## triclinic C44H30N4 [P-1, No. 2]
r2SCAN+rVV10 shifted to the HSE06 gap results
refractive index at 589 nm (at 40° from b): 1.70
refractive index at 589 nm (at 45° from a): 3.31
refractive index at 589 nm (at 24° from c): 5.85

## trigonal Ba5Ir2O9 [P321, No. 150], Ir-193 Moessbauer spectrometry
DFT (r2SCAN) results
mean isomer shift against Ir metal: -0.89 mm/s

## monoclinic Te4Ti3 [C2/m, No. 12]
DFT (r2SCAN) results
electrons per atom (filled shells, Ti 3d): 2.9
band centre from the Fermi level (filled shells, Ti 3d): -1.99 eV
electrons per atom (filled shells, Te 5s): 1.8
band centre from the Fermi level (filled shells, Te 5s): -11.82 eV
electrons per atom (filled shells, Te 5p): 4.5
band centre from the Fermi level (filled shells, Te 5p): -3.48 eV

## monoclinic Ge3La6Se2Te [C2/m, No. 12]
r2SCAN+rVV10 results
wavelength (dip in reflectance): 590 nm
reflectance (dip in reflectance): 30 %

## rhombohedral AgF2Ni [R-3m, No. 166]
r2SCAN+U+rVV10 results
reflectance (450 nm): 8 %
reflectance (550 nm): 61 %
reflectance (633 nm): 64 %
reflectance (650 nm): 64 %

## TlGeIO6 [P312]
DFT (r2SCAN) results
mean electron effective mass: 0.48 m_e

## K3Yb(PO4)2 [C2/m]
DFT (r2SCAN) results
electron mass (along b): 27 m_e

## V4GePN2 [P-6m2]
DFT (r2SCAN) results
elastic constant (C11): 240 GPa
elastic constant (C12): 100 GPa
elastic constant (C13): 111 GPa
elastic constant (C33): 302 GPa
elastic constant (C44): 119 GPa